Relaxed structures from a DFT study of acetic acid adsorbed on bare Si(111), with adatoms and rest atoms (2×2)

They can include metastable forms and reference structures, such as a clean host or a free molecule. Learned potentials proposed many of the starting structures, and made any amorphous part.

A slab (C2H16O2Si75), relaxed in r2SCAN+rVV10 with the first 36 atoms held:
95
Lattice="13.3149 0 0 -6.6574 11.531 0 0 0 31" pbc="T T F"
H 2.221 0.004 5
H 8.894 0.004 5.002
H 5.543 1.939 5.002
H 12.199 1.91 5.002
H 2.236 3.848 5.002
H 8.879 3.847 5
H -1.115 5.782 5.002
H 5.541 5.754 5.002
H -4.421 7.691 5.002
H 2.221 7.691 5
H -1.116 9.598 5.002
H 5.543 9.626 5.002
Si 2.219 0 6.497
Si 8.877 0 6.497
Si -1.11 1.922 6.497
Si 5.548 1.922 6.497
Si 2.219 3.844 6.497
Si 8.877 3.844 6.497
Si -1.11 5.766 6.497
Si 5.548 5.766 6.497
Si -4.438 7.687 6.497
Si 2.219 7.687 6.497
Si -1.11 9.609 6.497
Si 5.548 9.609 6.497
Si 0 0 7.282
Si 6.657 0 7.282
Si 3.329 1.922 7.282
Si 9.986 1.922 7.282
Si 0 3.844 7.282
Si 6.657 3.844 7.282
Si -3.329 5.766 7.282
Si 3.329 5.766 7.282
Si 0 7.687 7.282
Si 6.657 7.687 7.282
Si -3.329 9.609 7.282
Si 3.329 9.609 7.282
Si 0.055 0.013 9.612
Si 3.293 1.883 9.614
Si 9.949 1.992 9.621
Si 6.737 3.857 9.633
Si 9.97 5.729 9.639
Si 3.289 5.834 9.621
Si 0.043 7.684 9.639
Si 3.285 9.55 9.629
Si -3.34 9.634 9.624
Si 6.675 0 9.66
Si -0.006 3.856 9.674
Si 6.651 7.669 9.655
Si 11.083 0.006 10.055
Si 4.444 3.86 10.057
Si -2.213 7.681 10.244
Si 4.452 0.011 10.433
Si 7.753 9.6 10.414
Si 1.103 1.937 10.502
Si 7.76 1.914 10.516
Si -2.211 3.843 10.525
Si 1.107 5.759 10.524
Si 7.779 5.787 10.541
Si 4.452 7.691 10.512
Si 1.094 9.612 10.531
Si 11.069 0.002 12.325
Si 4.464 3.868 12.329
Si -2.16 7.582 12.523
Si 4.448 0.024 12.804
Si 7.738 9.611 12.773
Si 1.135 1.881 12.918
Si 7.862 2.062 12.922
Si 10.99 3.856 12.922
Si 1.155 5.866 12.921
Si 4.276 7.681 12.915
Si 1.196 9.489 12.945
Si 7.849 5.655 12.963
Si 5.526 2.058 13.439
Si 5.504 5.689 13.445
Si -1.148 9.522 13.439
Si 5.449 9.701 13.425
Si 8.981 0.008 13.453
Si 12.115 1.819 13.463
Si 2.359 3.874 13.456
Si -4.331 7.717 13.477
Si -1.125 5.792 13.592
Si -4.41 11.458 13.597
Si 8.909 3.845 14.036
Si 2.211 7.662 14.032
Si 4.453 3.865 14.736
Si 4.436 11.516 14.733
Si -2.755 8.696 15.04
C -4.335 11.067 15.529
O -3.348 10.059 15.777
O -5.615 10.569 15.847
H 3.675 1.097 16.143
H 1.954 1.523 16.266
C 2.683 0.722 16.396
H -5.653 10.432 16.804
H 2.695 0.414 17.447

A slab (C2H16O2Si75), relaxed in r2SCAN+rVV10 with the first 36 atoms held:
95
Lattice="13.3149 0 0 -6.6574 11.531 0 0 0 31" pbc="T T F"
H 2.221 0.004 5
H 8.894 0.004 5.002
H 5.543 1.939 5.002
H 12.199 1.91 5.002
H 2.236 3.848 5.002
H 8.879 3.847 5
H -1.115 5.782 5.002
H 5.541 5.754 5.002
H -4.421 7.691 5.002
H 2.221 7.691 5
H -1.116 9.598 5.002
H 5.543 9.626 5.002
Si 2.219 0 6.497
Si 8.877 0 6.497
Si -1.11 1.922 6.497
Si 5.548 1.922 6.497
Si 2.219 3.844 6.497
Si 8.877 3.844 6.497
Si -1.11 5.766 6.497
Si 5.548 5.766 6.497
Si -4.438 7.687 6.497
Si 2.219 7.687 6.497
Si -1.11 9.609 6.497
Si 5.548 9.609 6.497
Si 0 0 7.282
Si 6.657 0 7.282
Si 3.329 1.922 7.282
Si 9.986 1.922 7.282
Si 0 3.844 7.282
Si 6.657 3.844 7.282
Si -3.329 5.766 7.282
Si 3.329 5.766 7.282
Si 0 7.687 7.282
Si 6.657 7.687 7.282
Si -3.329 9.609 7.282
Si 3.329 9.609 7.282
Si 0.053 0.018 9.612
Si 3.293 1.883 9.614
Si 9.949 1.993 9.621
Si 6.736 3.856 9.632
Si 9.971 5.729 9.639
Si 3.287 5.833 9.62
Si 0.042 7.684 9.639
Si -3.336 9.633 9.625
Si 3.282 9.55 9.63
Si 6.675 0 9.66
Si -0.006 3.857 9.673
Si 6.65 7.669 9.656
Si 11.08 0.006 10.058
Si 4.443 3.861 10.055
Si -2.213 7.68 10.249
Si 4.452 0.011 10.435
Si 7.754 9.603 10.409
Si 1.103 1.939 10.503
Si 7.76 1.913 10.515
Si -2.21 3.844 10.526
Si 1.106 5.759 10.525
Si 7.778 5.785 10.536
Si 4.45 7.69 10.51
Si 1.091 9.613 10.534
Si 11.075 0.008 12.328
Si 4.462 3.867 12.325
Si -2.154 7.581 12.528
Si 4.445 0.025 12.806
Si 7.749 9.614 12.77
Si 1.137 1.883 12.918
Si 7.863 2.061 12.92
Si 10.992 3.862 12.923
Si 1.149 5.865 12.922
Si 4.273 7.675 12.912
Si 7.844 5.645 12.955
Si 1.189 9.487 12.951
Si 5.526 2.06 13.435
Si 5.502 5.686 13.444
Si 5.445 9.697 13.417
Si 8.98 0.004 13.452
Si 12.119 1.826 13.464
Si 2.359 3.876 13.455
Si -4.334 7.7 13.464
Si -1.158 9.525 13.455
Si -1.125 5.794 13.617
Si -4.408 11.467 13.616
Si 8.91 3.843 14.035
Si 2.209 7.66 14.031
Si 11.092 -0.001 14.738
Si 4.454 3.865 14.733
Si -2.789 8.696 15.044
H 7.284 10.137 15.532
C -4.344 11.118 15.562
O -3.457 10.004 15.779
H 3.855 0.995 16.07
O -5.614 10.825 16.07
H 2.199 1.622 16.235
C 2.838 0.749 16.372
H 2.835 0.469 17.427

A slab (C2H16O2Si75), relaxed in r2SCAN+rVV10 with the first 36 atoms held:
95
Lattice="13.3149 0 0 -6.6574 11.531 0 0 0 31" pbc="T T F"
H 2.221 0.004 5
H 8.894 0.004 5.002
H 5.543 1.939 5.002
H 12.199 1.91 5.002
H 2.236 3.848 5.002
H 8.879 3.847 5
H -1.115 5.782 5.002
H 5.541 5.754 5.002
H -4.421 7.691 5.002
H 2.221 7.691 5
H -1.116 9.598 5.002
H 5.543 9.626 5.002
Si 2.219 0 6.497
Si 8.877 0 6.497
Si -1.11 1.922 6.497
Si 5.548 1.922 6.497
Si 2.219 3.844 6.497
Si 8.877 3.844 6.497
Si -1.11 5.766 6.497
Si 5.548 5.766 6.497
Si -4.438 7.687 6.497
Si 2.219 7.687 6.497
Si -1.11 9.609 6.497
Si 5.548 9.609 6.497
Si 0 0 7.282
Si 6.657 0 7.282
Si 3.329 1.922 7.282
Si 9.986 1.922 7.282
Si 0 3.844 7.282
Si 6.657 3.844 7.282
Si -3.329 5.766 7.282
Si 3.329 5.766 7.282
Si 0 7.687 7.282
Si 6.657 7.687 7.282
Si -3.329 9.609 7.282
Si 3.329 9.609 7.282
Si 0.069 0.004 9.627
Si 3.293 1.865 9.626
Si 9.959 1.995 9.635
Si 6.729 3.85 9.63
Si 9.956 5.707 9.615
Si 3.282 5.827 9.635
Si 0.068 7.685 9.615
Si 3.29 9.551 9.629
Si -3.356 9.66 9.61
Si 6.668 0.001 9.663
Si 0.003 3.842 9.684
Si 6.654 7.681 9.664
Si 11.094 0.003 10.07
Si 4.438 3.847 10.07
Si -2.214 7.681 10.052
Si 4.459 0.001 10.483
Si 1.109 1.926 10.543
Si 7.762 1.913 10.516
Si -2.199 3.858 10.541
Si 1.09 5.757 10.541
Si 7.768 5.781 10.522
Si 4.451 7.688 10.517
Si 1.098 9.618 10.521
Si 7.759 9.594 10.485
Si 11.093 0.03 12.343
Si 4.424 3.867 12.343
Si -2.222 7.7 12.278
Si 7.837 2.054 12.924
Si 7.85 5.658 12.927
Si 4.292 7.697 12.924
Si 1.167 9.487 12.925
Si -5.494 9.69 12.872
Si -2.314 11.529 12.868
Si 1.181 1.807 12.971
Si 10.963 3.889 12.958
Si 1.142 5.904 12.958
Si 8.974 0.002 13.447
Si 5.49 2.027 13.442
Si 5.503 5.686 13.448
Si -1.188 9.495 13.448
Si 5.489 9.714 13.443
Si 12.143 1.849 13.479
Si 2.321 3.864 13.479
Si -1.217 5.957 13.531
Si -4.294 7.7 13.451
Si -4.397 11.463 13.942
Si 8.871 3.851 14.038
Si 2.219 7.699 14.038
Si 11.085 -0.001 14.738
Si 4.449 3.854 14.738
Si -2.295 7.827 14.794
H -3.685 10.423 15.808
O -2.482 8.187 16.565
O -3.473 10.226 16.817
C -2.917 9.157 17.249
C -2.785 9.055 18.727
H -1.772 8.743 18.977
H -3.459 8.268 19.075
H -3.038 9.994 19.208

A slab (C2H16O2Si75), relaxed in r2SCAN+rVV10 with the first 36 atoms held:
95
Lattice="13.3149 0 0 -6.6574 11.531 0 0 0 31" pbc="T T F"
H 2.221 0.004 5
H 8.894 0.004 5.002
H 5.543 1.939 5.002
H 12.199 1.91 5.002
H 2.236 3.848 5.002
H 8.879 3.847 5
H -1.115 5.782 5.002
H 5.541 5.754 5.002
H -4.421 7.691 5.002
H 2.221 7.691 5
H -1.116 9.598 5.002
H 5.543 9.626 5.002
Si 2.219 0 6.497
Si 8.877 0 6.497
Si -1.11 1.922 6.497
Si 5.548 1.922 6.497
Si 2.219 3.844 6.497
Si 8.877 3.844 6.497
Si -1.11 5.766 6.497
Si 5.548 5.766 6.497
Si -4.438 7.687 6.497
Si 2.219 7.687 6.497
Si -1.11 9.609 6.497
Si 5.548 9.609 6.497
Si 0 0 7.282
Si 6.657 0 7.282
Si 3.329 1.922 7.282
Si 9.986 1.922 7.282
Si 0 3.844 7.282
Si 6.657 3.844 7.282
Si -3.329 5.766 7.282
Si 3.329 5.766 7.282
Si 0 7.687 7.282
Si 6.657 7.687 7.282
Si -3.329 9.609 7.282
Si 3.329 9.609 7.282
Si 0.069 0.001 9.627
Si 3.294 1.86 9.625
Si 9.955 1.984 9.621
Si 6.728 3.848 9.621
Si 9.953 5.708 9.627
Si 3.294 5.828 9.626
Si 0.072 7.691 9.628
Si 3.293 9.549 9.626
Si -3.364 9.672 9.627
Si 0.001 3.845 9.67
Si 6.658 7.69 9.67
Si 0 11.529 9.664
Si 11.094 0.001 10.066
Si 4.439 3.843 10.061
Si -2.217 7.69 10.07
Si 4.454 0 10.517
Si 1.102 1.935 10.518
Si 7.761 1.911 10.494
Si -2.205 3.845 10.518
Si 1.103 5.754 10.52
Si 7.761 5.78 10.517
Si 4.454 7.688 10.52
Si 1.104 9.625 10.523
Si 7.76 9.599 10.521
Si 4.43 3.855 12.328
Si -2.213 7.698 12.339
Si 4.444 11.528 12.332
Si 4.3 0.002 12.922
Si 1.186 1.8 12.922
Si 7.83 2.027 12.882
Si 10.966 3.84 12.925
Si 7.832 5.651 12.922
Si 1.182 5.894 12.925
Si 4.295 7.694 12.924
Si 1.185 9.495 12.93
Si -5.476 9.736 12.928
Si 12.158 1.822 13.449
Si 5.498 2.015 13.427
Si 2.328 3.847 13.448
Si 5.489 5.676 13.449
Si 8.98 0.008 13.454
Si -1.163 5.865 13.452
Si -4.326 7.691 13.453
Si -1.156 9.527 13.462
Si 5.494 9.708 13.451
Si 2.226 0.004 14.034
Si 8.867 3.824 13.989
Si 2.22 7.692 14.036
Si 11.08 0.007 14.73
Si 4.452 3.836 14.724
Si -2.214 7.696 14.735
O 7.029 0.563 15.7
H 7.843 2.738 16.071
C 6.769 1.265 16.658
O 7.275 2.486 16.839
H 4.813 1.229 17.431
C 5.804 0.88 17.734
H -0.89 11.328 17.823
H 6.053 1.348 18.684

A slab (C2H16O2Si75), relaxed in r2SCAN+rVV10 with the first 36 atoms held:
95
Lattice="13.3149 0 0 -6.6574 11.531 0 0 0 31" pbc="T T F"
H 2.221 0.004 5
H 8.894 0.004 5.002
H 5.543 1.939 5.002
H 12.199 1.91 5.002
H 2.236 3.848 5.002
H 8.879 3.847 5
H -1.115 5.782 5.002
H 5.541 5.754 5.002
H -4.421 7.691 5.002
H 2.221 7.691 5
H -1.116 9.598 5.002
H 5.543 9.626 5.002
Si 2.219 0 6.497
Si 8.877 0 6.497
Si -1.11 1.922 6.497
Si 5.548 1.922 6.497
Si 2.219 3.844 6.497
Si 8.877 3.844 6.497
Si -1.11 5.766 6.497
Si 5.548 5.766 6.497
Si -4.438 7.687 6.497
Si 2.219 7.687 6.497
Si -1.11 9.609 6.497
Si 5.548 9.609 6.497
Si 0 0 7.282
Si 6.657 0 7.282
Si 3.329 1.922 7.282
Si 9.986 1.922 7.282
Si 0 3.844 7.282
Si 6.657 3.844 7.282
Si -3.329 5.766 7.282
Si 3.329 5.766 7.282
Si 0 7.687 7.282
Si 6.657 7.687 7.282
Si -3.329 9.609 7.282
Si 3.329 9.609 7.282
Si 0.075 0.003 9.621
Si 3.303 1.852 9.63
Si 9.959 1.989 9.63
Si 6.732 3.84 9.618
Si 9.967 5.731 9.64
Si 3.315 5.828 9.609
Si 0.038 7.691 9.638
Si -3.346 9.647 9.645
Si 3.304 9.55 9.616
Si 6.66 0.005 9.664
Si 0.003 3.845 9.655
Si 6.659 7.695 9.655
Si 11.103 0.002 10.059
Si 4.445 3.841 10.057
Si -2.222 7.686 10.263
Si 1.104 1.94 10.503
Si 7.765 1.911 10.519
Si -2.196 3.856 10.519
Si 1.125 5.757 10.452
Si 7.754 5.778 10.477
Si 4.458 7.691 10.508
Si 1.112 9.623 10.478
Si 7.761 9.602 10.502
Si -2.195 11.518 10.535
Si 11.056 0.018 12.327
Si 4.412 3.813 12.323
Si -2.329 7.688 12.574
Si 1.228 5.863 12.818
Si 1.161 1.8 12.9
Si 7.82 2.049 12.927
Si 10.971 3.834 12.931
Si 7.761 5.661 12.853
Si 4.28 7.688 12.911
Si 1.188 9.507 12.855
Si -5.542 9.727 12.89
Si 4.297 0.006 12.951
Si 8.966 0.011 13.445
Si 12.138 1.813 13.45
Si 2.316 3.826 13.426
Si 5.451 5.66 13.431
Si -1.054 5.8 13.423
Si 5.453 9.712 13.432
Si 5.48 2.024 13.463
Si -1.104 9.545 13.5
Si 8.796 7.679 13.568
Si 2.186 0 13.988
Si 8.857 3.883 13.964
Si 2.18 7.683 13.963
Si 4.418 3.86 14.723
Si 4.422 11.521 14.726
Si -1.382 7.613 14.956
C -4.201 7.565 15.541
H 8.686 5.653 15.637
O -2.764 7.399 15.774
H -4.086 9.667 16.021
O 8.458 6.484 16.103
H 7.606 8.973 16.145
C -4.648 8.781 16.315
H -4.491 8.582 17.377
